formula  symmetry  case  theory  remark  result
Au5Zn2Al2(001)  No. 12  10.4 Å thick film  rev-vdW-DF2  -  DOS within ~0.2 eV of EF 0.256 states/eV per atom
UReB4(010)  No. 65  13.9 Å thick film  r2SCAN+SOC  -  DOS within ~0.2 eV of EF 0.712 states/eV per atom
La2Ta2O5Se2  I4/mmm  (101) surface, 12.0 Å film  SOGGA  -  DOS within ~0.2 eV of EF 0.382 states/eV per atom
Y3Sb2Te  P-3m1  (10-10) surface, 11.2 Å film  r²SCAN  -  DOS within ~0.2 eV of EF 0.612 states/eV per atom
V3Ru  No. 63  -  r2SCAN+SOC  -  DOS within ~0.2 eV of EF 0.528 states/eV per atom
La3B2N4  -  (100)-oriented film, about 7 Å thick, with cerium in place of the outermost lanthanum  GGA-PBEsol  -  DOS within ~0.2 eV of EF 0.707 states/eV per atom; spin polarization P close to the Fermi level 51.53 %; maximum local spin moment 0.279 Bohr magnetons
NbPt2(110)  No. 139  4.8 Å thick film  r2SCAN+rVV10+SOC  -  DOS within ~0.2 eV of EF 0.714 states/eV per atom
Sr2PtZn(010)  No. 11  8.8 Å thick film  HSE  -  DOS within ~0.2 eV of EF 0.344 states/eV per atom
Sc4ZrN5  No. 71  -  r2SCAN+SOC  -  DOS within ~0.2 eV of EF 0.141 states/eV per atom
Fe2PtNi(100)  No. 139  3.6 Å thick film  GGA-PBEsol  -  DOS within ~0.2 eV of EF 0.994 states/eV per atom; spin polarization P close to the Fermi level -62.36 %; maximum local spin moment 2.973 Bohr magnetons
TaMoSi  -  (010)-oriented film, ~12 Å thick ({100} of the parent tetragonal lattice), outermost Ta replaced by Nb  r²SCAN  -  DOS within ~0.2 eV of EF 0.787 states/eV per atom
Y4ScSb5  -  (100)-oriented film, ~14 Å thick ({310} of the parent cubic lattice), outermost Y replaced by Lu  N12  -  DOS within ~0.2 eV of EF 0.211 states/eV per atom
Mg5Ag4Cu(110)  No. 123  9.1 Å thick film  HSE  -  DOS within ~0.2 eV of EF 0.323 states/eV per atom
Y3Ni2Si2(010)  No. 71  10.1 Å thick film  r²SCAN  -  DOS within ~0.2 eV of EF 0.943 states/eV per atom
Hf2PtAu  -  (001)-oriented film, around 13 Å in thickness, indices relative to the ordered structure's axes  HSE  -  DOS within ~0.2 eV of EF 0.369 states/eV per atom
Mg2Ag2In  P4/mbm  (100) surface, 11.3 Å film  HISS  doubtful  DOS within ~0.2 eV of EF 0.269 states/eV per atom
SrPd2Si2  -  (100) film, about 8 Å thick, with Pt for the outermost Pd  DFT-LDA  -  DOS within ~0.2 eV of EF 0.437 states/eV per atom
Ti3Ir  No. 71  -  HSE  -  DOS within ~0.2 eV of EF 0.772 states/eV per atom; mean Fermi speed 3.519 10⁵ m/s
Lu2Au2In  P4/mbm  -  r²SCAN  doubtful  DOS within ~0.2 eV of EF 0.524 states/eV per atom
BaZnIn(010)  No. 12  5.0 Å thick film  HSE  -  DOS within ~0.2 eV of EF 0.665 states/eV per atom
2×2×2 charge-density-wave TiSe2  -  2D sheet, layer count 2  r2SCAN+D3(BJ)  -  DOS within ~0.2 eV of EF 0.123 states/eV per atom
YPdNiIn  -  (110)-oriented film, about 9 Å thick, with lead in place of the outermost indium  optB88-vdW  -  DOS within ~0.2 eV of EF 0.705 states/eV per atom
FeAlGe(001)  No. 129  21.9 Å thick film  rev-vdW-DF2  -  DOS within ~0.2 eV of EF 0.564 states/eV per atom
Ir8Pt  I4/mmm  -  GGA-PBEsol  -  DOS within ~0.2 eV of EF 1.008 states/eV per atom; G_Hill 220.9 GPa; E_VRH 553.7 GPa; stiffness matrix element C11 685.1 GPa; stiffness matrix element C12 181.8 GPa; stiffness matrix element C13 254.1 GPa
La6NbO12(11-20)  No. 148  10.2 Å thick film  r²SCAN  -  DOS within ~0.2 eV of EF 0.840 states/eV per atom
CuSO4(101)  No. 112  11.8 Å thick film  r²SCAN  -  DOS within ~0.2 eV of EF 0.235 states/eV per atom; spin polarization P close to the Fermi level 30.32 %; maximum local spin moment 0.624 Bohr magnetons
HfNb2Sn(010)  No. 11  3.6 Å thick film  r²SCAN  -  DOS within ~0.2 eV of EF 0.972 states/eV per atom
CoMnS3  No. 11  -  r²SCAN  -  DOS within ~0.2 eV of EF 0.349 states/eV per atom; spin polarization P close to the Fermi level 99.89 %; maximum local spin moment 3.713 Bohr magnetons
Sr2Sn2Bi  Cmmm  (110) surface, 13.1 Å film  GGA-PBEsol  -  DOS within ~0.2 eV of EF 0.463 states/eV per atom
CaMgCu(10-10)  No. 189  19.5 Å thick film  r²SCAN  doubtful  DOS within ~0.2 eV of EF 0.550 states/eV per atom
Zr2O  -  (010)-oriented film, thickness: approx. 8 Å  HSE  -  DOS within ~0.2 eV of EF 0.845 states/eV per atom
MgLaRu(10-10)  No. 189  6.3 Å thick film  HSE  -  DOS within ~0.2 eV of EF 0.588 states/eV per atom